DFT results

K₂MgSb [P4/nmm] | r2SCAN meta-GGA | ρ0λ 61.0 10⁻¹⁶ Ω m² | best-axis resistivity scaling figure of merit ρ0 × λ 41.8 10⁻¹⁶ Ω m² | ρλ figure of merit along the least favorable axis 743.6 10⁻¹⁶ Ω m² | degree of current spin polarization (negative when minority-spin dominated) 11 %